Mg2LaNi9 (space group R-3m), +1% biaxial strain in the (0001) plane | PET-OMat-S (machine-learned potential) | strain energy per atom 1.934 meV per atom | average in-plane stress (tensile positive) 2.235 GPa
cubic SrTiO3, +2% uniaxial strain along [110], other dimensions held | DFT (PBE) | strain energy per atom 4.287 meV per atom | σ (uniaxial, tension positive) 5.964 GPa
W3MoS2Se6 (space group P3m1), -2% uniaxial strain along [1-100] | rev-vdW-DF2 | strain energy per atom 4.922 meV per atom | σ (uniaxial, tension positive) -3.940 GPa
Mg2TiGeO6 (space group R3), +0.5% biaxial strain in the (0001) plane | rigid-ion Morse (force field) | strain energy per atom 0.676 meV per atom | average in-plane stress (tensile positive) 2.125 GPa
half-Heusler HfNiSn, -4.5% uniaxial strain along [111] | optB88-vdW | strain energy per atom 22.18 meV per atom | σ (uniaxial, tension positive) -8.358 GPa
RuCoAl2 (space group I4/mmm), -1% uniaxial strain along [100] | MACE-MPA-0 (machine-learned potential) | strain energy per atom 1.191 meV per atom | σ (uniaxial, tension positive) -3.012 GPa
In9Ga3Se6TeS5 (space group P31m), -2% biaxial strain in the (0001) plane | PET-OMAD-S+D3(BJ) (machine-learned potential) | strain energy per atom 6.112 meV per atom | average in-plane stress (tensile positive) -1.996 GPa
D019 YAl3 (space group P63/mmc), -3.6% biaxial strain in the (0001) plane, other dimensions held | PET-OMAD-S (machine-learned potential) | strain energy per atom 25.12 meV per atom | average in-plane stress (tensile positive) -6.317 GPa
FeNiB2 (space group Pmc21), +1.6% uniaxial strain along [010] | DFT (PBEsol) | strain energy per atom 2.313 meV per atom | σ (uniaxial, tension positive) 5.939 GPa
Ti2Ru4PtAl3 (space group R3m), -1.5% uniaxial strain along [0001] | PET-OMat-S (machine-learned potential) | strain energy per atom 2.723 meV per atom | σ (uniaxial, tension positive) -4.165 GPa
orthorhombic Cu3AsS4 (space group Pmn2_1, orthorhombic), +1.6% biaxial strain in the (001) plane | DFT-LDA | strain energy per atom 4.728 meV per atom | average in-plane stress (tensile positive) 2.773 GPa
rhombohedral ordered W0.5Mo0.5N (space group R3, rhombohedral), -1.2% biaxial strain in the (11-20) plane | MACE-MPA-0 (machine-learned potential) | strain energy per atom 7.686 meV per atom | average in-plane stress (tensile positive) -10.45 GPa
AgAuCuSn (space group P3m1), -3% biaxial strain in the (0001) plane | PET-OMAD-S (machine-learned potential) | strain energy per atom 13.42 meV per atom | average in-plane stress (tensile positive) -3.615 GPa
trigonal indium gallium aluminum phosphide InGaAlP3 (space group P3m1, trigonal), -2% biaxial strain in the (0001) plane | PET-OMat-S (machine-learned potential) | strain energy per atom 9.109 meV per atom | average in-plane stress (tensile positive) -3.322 GPa
HfZr3O8 (space group Pmm2), +1.6% biaxial strain in the (100) plane | DFT (PBE) | strain energy per atom 4.087 meV per atom | average in-plane stress (tensile positive) 3.376 GPa
triclinic ordered Zr0.25Ti0.75O2 (space group P1, triclinic), +0.5% biaxial strain in the (001) plane | DFT (PBE) | strain energy per atom 0.321 meV per atom | average in-plane stress (tensile positive) 1.015 GPa